First-principles data

[N12] Ni14MnV (P4/mmm, no. 123), neutral vanadium on the nickel site (site 5 of 5), simulation box of 32 atoms: density of states within about 0.4 eV of the Fermi level = 1.451 states/eV per atom, spin polarisation near the Fermi level = -8.79 %, net spin moment of the cell = 9.694 μB, largest spin moment on one atom = 2.957 μB
[PBEsol] Ga6Ti10N (P-31m, no. 162), bismuth substitutional on titanium (site 2 of 3), site fraction 1/20: density of states within about 0.4 eV of the Fermi level = 0.845 states/eV per atom
[optB88-vdW] HfTaS2Se2 (P3m1), Te substituting for S (next to 3 Hf), 1 in 8: density of states within about 0.4 eV of the Fermi level = 0.370 states/eV per atom
[PBEsol] RhHfP (P31m, no. 157), neutral hafnium on the rhodium site, simulation box of 27 atoms: density of states within about 0.4 eV of the Fermi level = 0.473 states/eV per atom
[optPBE-vdW] RhTaZr2 (P4/mmm, no. 123), neutral rhodium on the zirconium site, simulation box of 32 atoms: density of states within about 0.4 eV of the Fermi level = 0.873 states/eV per atom
[HISS] Al3PtIr14 (Pm, no. 6), long dopant–dopant distance: density of states within about 0.4 eV of the Fermi level = 0.558 states/eV per atom
[LDA (VWN)] AgPt3 (I4/mmm, no. 139): density of states within about 0.4 eV of the Fermi level = 1.128 states/eV per atom
[PBEsol] NiLaN (P4_2/mmc, no. 131), palladium substitutional on nickel, 25% Pd substitution: density of states within about 0.4 eV of the Fermi level = 0.525 states/eV per atom
[r2SCAN] Pd14MnTi (P4/mmm, no. 123), neutral palladium monovacancy (site 2 of 5), simulation box of 32 atoms: density of states within about 0.4 eV of the Fermi level = 0.976 states/eV per atom, spin polarisation near the Fermi level = -10.81 %, net spin moment of the cell = 11.47 μB, largest spin moment on one atom = 4.241 μB
[BEEF-vdW] GaHf6Sb2 (P-62m, no. 189): density of states within about 0.4 eV of the Fermi level = 0.410 states/eV per atom
[PBEsol] Ga3In2Sb5 (F222, no. 22), sulfur substitutional on antimony (next to 4 Ga and 2 Sb), site fraction 1/15: density of states within about 0.4 eV of the Fermi level = 0.406 states/eV per atom
[PBEsol] AlPdNi5Ta (P4/mmm, no. 123): density of states within about 0.4 eV of the Fermi level = 0.391 states/eV per atom, energy of mixing from TaPd6Al and TaNi6Al in the P4/mmm structure = 57.59 meV/atom
[r2SCAN+rVV10] L12 Ni3Mn (Pm-3m, no. 221): density of states within about 0.4 eV of the Fermi level = 0.670 states/eV per atom, spin polarisation near the Fermi level = -21.67 %, largest spin moment on one atom = 3.594 μB [experimental value: ordered moment 3.18 μB (for Mn, ordered alloy, average Mn moment)]
[PBEsol] AlInAg6 (R-3, no. 148), neutral indium on the aluminum site, simulation box of 32 atoms: density of states within about 0.4 eV of the Fermi level = 0.263 states/eV per atom
[HISS] D019 SnTi3: density of states within about 0.4 eV of the Fermi level = 0.734 states/eV per atom
[r2SCAN] AuPt12Sb3 (P4/mmm, no. 123), neutral antimony interstitial, simulation box of 32 atoms (remark: doubtful: the cell's symmetry or starting geometry may have kept it from a lower structure): density of states within about 0.4 eV of the Fermi level = 0.602 states/eV per atom
[rev-vdW-DF2] Ni6Ti5Mg (C2/m, no. 12), hafnium substitutional on titanium (site 2 of 3), site fraction 1/10: density of states within about 0.4 eV of the Fermi level = 0.999 states/eV per atom
[PBEsol] Hf4BaS8 (R-3m, no. 166), neutral hafnium monovacancy (site 2 of 2), simulation box of 26 atoms: density of states within about 0.4 eV of the Fermi level = 0.349 states/eV per atom
[r2SCAN+rVV10] IrAg2F6 (P-31m, no. 162), neutral fluorine monovacancy, simulation box of 27 atoms: density of states within about 0.4 eV of the Fermi level = 0.295 states/eV per atom, spin polarisation near the Fermi level = -70.00 %, net spin moment of the cell = 2 μB, largest spin moment on one atom = 0.455 μB
[HSE06] Al3AgNi (P3m1, no. 156): density of states within about 0.4 eV of the Fermi level = 0.179 states/eV per atom
[LDA] TiCoP (Pnma): density of states within about 0.4 eV of the Fermi level = 0.489 states/eV per atom
[r2SCAN] IrRhCuSi (F-43m), neutral Rh-on-Si antisite, 32-atom cell: density of states within about 0.4 eV of the Fermi level = 0.555 states/eV per atom
[vdW-DF3-opt2] TaHfTe2Se2 (P2/m, no. 10): density of states within about 0.4 eV of the Fermi level = 0.444 states/eV per atom
[TM] Nb2PdS2Se4 (C2/m, no. 12), neutral selenium monovacancy (next to 2 Nb and 1 Pd), simulation box of 27 atoms: density of states within about 0.4 eV of the Fermi level = 0.349 states/eV per atom
[WC] IrRu9 (P-6m2, no. 187), gold substitutional on ruthenium (site 3 of 5), 11.1% Au substitution (remark: doubtful: the average over energy may be far from the value at the Fermi level itself, and can even change the other way): density of states within about 0.4 eV of the Fermi level = 0.859 states/eV per atom
[BEEF-vdW] TaZrSe2Te2 (C2/m, no. 12): density of states within about 0.4 eV of the Fermi level = 0.413 states/eV per atom
[TM] Sn2ScLa9 (P4/mmm, no. 123), indium substitutional on tin, site fraction 1/4: density of states within about 0.4 eV of the Fermi level = 1.334 states/eV per atom
[PBEsol] Ge4Sn5SiC6 (Cm): density of states within about 0.4 eV of the Fermi level = 0.121 states/eV per atom, energy of mixing from Ge2Si3C3 and Ge2Sn3C3 in the Pm structure = 12.71 meV/atom
[r2SCAN+D3(BJ)] RuO2 (Pa-3, no. 205): density of states within about 0.4 eV of the Fermi level = 0.505 states/eV per atom
[r2SCAN] MoTaHf2Si2 (Pmn2_1, no. 31): density of states within about 0.4 eV of the Fermi level = 0.260 states/eV per atom
[LAK] Fe3AlN4 (R3m), neutral Al vacancy, 32-atom cell (remark: doubtful): density of states within about 0.4 eV of the Fermi level = 0.447 states/eV per atom, spin polarisation near the Fermi level = -7.92 %, net spin moment of the cell = 16.6 μB, largest spin moment on one atom = 3.310 μB
[HSEsol] Cu3AgLa2As4 (P-4m2, no. 115), neutral arsenic monovacancy (site 1 of 3), simulation box of 30 atoms: density of states within about 0.4 eV of the Fermi level = 0.158 states/eV per atom